Computed values

According to r2SCAN-L, the (110) facet of monoclinic Ca₂PtAs₂ (space group C2/m) (7.9 Å film) has a work function of 4.01 eV.
According to r2SCAN meta-GGA, the neutral Hf vacancy (V_Hf) in orthorhombic HfTiSi₄ (space group F222) (36-atom cell) has a density of states within about 0.4 eV of the Fermi level of 0.380 states/eV per atom.
At the HSE06 hybrid DFT level, La on the Y site (La_Y) (14-fold site) in rhombohedral MgY₄Zn₂Al (space group R3̄m) (1 in 16) shows a density of states within about 0.4 eV of the Fermi level of 0.660 states/eV per atom.
According to optB88-vdW, a neutral Pd-on-Ca antisite in CaPd2GeSi (space group P4/nmm) (30-atom cell, from the pure elements) (remark: doubtful: it includes the strain energy of another functional's geometry) has a formation energy of 2.50 eV.
According to r2SCAN+rVV10, triclinic Cu₁₀In₅B₅Se₁₈Br₂ (space group P1) (far pair) has an interaction energy of the pair (negative for attraction) of -0.718 eV.
According to optB86b-vdW, Te substituting for S (site 1 of 3) in Cu2ZnSnS4 (space group Pmn21) (1 in 16) (remark: doubtful: it includes the strain energy of another functional's geometry) has a substitution energy of 1.14 eV.
According to GGA-PBEsol, the neutral In vacancy (V_In) in hexagonal Zr₆MnIn₂ (space group P6̄2m) (27-atom cell) has a density of states within about 0.4 eV of the Fermi level of 1.153 states/eV per atom.
According to HSE06 hybrid DFT, the (010) facet of monoclinic NiWO₄ (space group P2/c) (5.6 Å film) (remark: not the ground state) has a surface energy of 0.83 J/m².
At the BEEF-vdW level, tetragonal Sr₂CuO₂ClI (space group I4mm) shows a density of states within about 0.4 eV of the Fermi level of 0.167 states/eV per atom.
At the SevenNet-0 (machine-learned potential) level, Li on the Ga site (Li_Ga) (9-fold site) in orthorhombic CaCo₂Ga₃ (space group Cmcm) (1 in 12) shows a substitution energy of 0.73 eV.
At the MACE-MPA-0 (machine-learned potential) level, the (100) facet of tetragonal MgAgCu₂ (space group I4̄m2) (3.8 Å film) shows a surface energy of 0.89 J/m².
At the GGA-PBEsol level, the (11-20) surface of Mo2CrRuN4 (space group P3m1) (5.6 Å film) shows a work function of 4.47 eV.